{"compound": "Sc4CoCu2Al", "space_group": "R-3m", "method": "DFT (r2SCAN)", "calculated band gap [eV]": 0.00}
{"compound": "europous iodide", "space_group": "Pnma", "method": "hybrid DFT (HSE06)", "calculated band gap [eV]": 3.26}
{"compound": "KV5Te8", "space_group": "C2/m", "method": "r2SCAN+rVV10", "calculated band gap [eV]": 0.00}
{"compound": "KNaSe", "space_group": "Pnma", "method": "hybrid DFT (HSE06)", "calculated band gap [eV]": 3.11}